| Formula | Symmetry | Functional | Result |
|---|---|---|---|
| 6R-CaSi2 | - | DFT-r2SCAN | states at the Fermi level per eV per atom of its element (Ca 3d) 0.19; states at the Fermi level per eV per atom of its element (Si 3p) 0.081 |
| Hf5P6 | C2/m | DFT-r2SCAN | states at the Fermi level per eV per atom of its element (Hf 5d) 0.44; states at the Fermi level per eV per atom of its element (P 3p) 0.12 |
| SrPd2Au10 | Fmmm | DFT-r2SCAN | states at the Fermi level per eV per atom of its element (Sr 4d) 0.21; states at the Fermi level per eV per atom of its element (Pd 4d) 0.33; states at the Fermi level per eV per atom of its element (Au 5d) 0.084 |
| Hg4I | C2/m | r2SCAN+rVV10 | states at the Fermi level per eV per atom of its element (Hg 5d) 0.009; states at the Fermi level per eV per atom of its element (I 5p) 0.19 |